monoclinic CuPbRbCl5 (space group C2/c) was studied in r²SCAN+U+rVV10, where its distance between the nearest copper and chlorine atoms equals 2.26 Å, its distance between the nearest lead and chlorine atoms equals 2.77 Å and its distance between the nearest rubidium and chlorine atoms equals 3.16 Å.

Within r2SCAN meta-GGA, orthorhombic Pt14RhMn (space group Amm2) is found to have a nearest-neighbour spacing d(Pt–Pt) of 2.74 Å, a distance between the nearest rhodium and platinum atoms of 2.74 Å and a distance between the nearest manganese and platinum atoms of 2.75 Å.